Computed values

LiAlO2 (P41212), (001) surface, 4.7 Å film
functional: LDA
remark: doubtful: it includes the strain energy of another functional's geometry
surface formation energy: 1.82 J m-2

orthorhombic IrPtGe2 (Pmn21, orthorhombic), (100) slab, film 3.7 angstroms in thickness
functional: r2SCAN
surface formation energy: 1.13 J m-2

tetragonal LiAg (I41/amd, tetragonal), (001) slab, film 7.5 angstroms in thickness
functional: PET-MAD-S 1.6 (machine-learned potential)
surface formation energy: 0.72 J m-2

orthorhombic HfPdSi (Pnma, orthorhombic), (010) slab, film 3.9 angstroms in thickness
functional: SevenNet-l3i5 (machine-learned potential)
surface formation energy: 1.80 J m-2

B2 RbCl, (110) slab, film 16.5 angstroms in thickness
functional: LAK
remark: doubtful: it includes the strain energy of another functional's geometry
surface formation energy: 0.26 J m-2

orthorhombic Ni2GeSi (Pmn21, orthorhombic), (100) slab, film 10.2 angstroms in thickness
functional: optB88-vdW
surface formation energy: 1.79 J m-2

body-centered cubic Nb, (111) slab, film 4.8 angstroms in thickness
functional: rev-vdW-DF2
remark: doubtful: it includes the strain energy of another functional's geometry
surface formation energy: 2.66 J m-2
experimental value: Nb (Im-3m): mean surface energy 2.1 J/m² (high temperature, near melting point)

tetragonal CrTi3ZrN5 (I4mm, tetragonal), (110) slab, film 6.4 angstroms in thickness
functional: PBEsol
surface formation energy: 1.33 J m-2

TaVO5 (P21/m), (010) surface, 5.6 Å film
functional: PET-OMAD-S (machine-learned potential)
remark: doubtful: the cells may differ in a second way, such as a distortion that only some of them made, so their differences needn't come from the stated change
surface formation energy: 0.56 J m-2

SnSiC2 (R3m), (11-20) surface, 5.0 Å film
functional: PBEsol
surface formation energy: 1.95 J m-2

MoSi2-type Hf2Cu (I4/mmm), (001) surface, 16.8 Å film
functional: WC
remark: doubtful: it includes the strain energy of another functional's geometry
surface formation energy: 2.75 J m-2

tetragonal SnSiO4 (I41/amd, tetragonal), (110) slab, film 4.6 angstroms in thickness
functional: PET-MAD-S 1.6 (machine-learned potential)
surface formation energy: 1.25 J m-2